Calculated properties

Compound & Symmetry & Case & Theory & Result \\
\hline
CsKPt2O4 & Amm2 & (010) surface, 12.7 Å film & optPBE-vdW & DOS near EF (about ±0.2 eV) 0.551 states/eV per atom \\
YPd2Zn4 & P42/mnm & - & DFT-PBEsol & formation energy -0.5 eV/atom \\